Simulation summary

crystal  symmetry  case  theory  remark  computed direct band gap [eV]  expt.
CaSi2B2O8  Pnma, No. 62  -  r2SCAN0  -  8.87  -
orthoferrite SmFeO3  Pnma, No. 62  using the r2SCAN+U-optimized structure  r2SCAN0  4f levels left out  5.09  optical gap 2.06 eV
rhombohedral B4C  R-3m  -  DFT (LDA)  -  1.47  band gap 2.1 eV (rhombohedral, 298 K, listed as direct)
omeiite (OsAs2)  Pnnm, No. 58  based on the r2SCAN crystal structure  B3LYP  -  1.97  -